First-principles data

ordered Mg₀.₂₅Zn₁.₇₅Si (P4̄3m, #215) by HISS -> bulk elastic modulus 78 GPa
TiSi₅C₆ (P3m1, #156) by PET-OMat-S (machine-learned potential) -> bulk elastic modulus 195 GPa